{"formula": "zinc-blende GaAs", "sg": "F-43m", "case": "Si on Ga's site next to a vacancy of Ga, charge -1, spin 1/2, about C1 symmetry, nucleus: As with 3 Ga at 2.42 to 2.46 Å, 3.6 Å from the atom with the most spin", "xc": "r2SCAN on HSE06 geometries", "remark": "the isotropic part lacks core polarization; in a test radical the isotropic part was over 25% off the all-electron value", "isotropic part of the ⁷⁵As hyperfine interaction [MHz]": 210, "⁷⁵As anisotropic HFCC (A∥ − A_iso)/2 [MHz]": 33.7}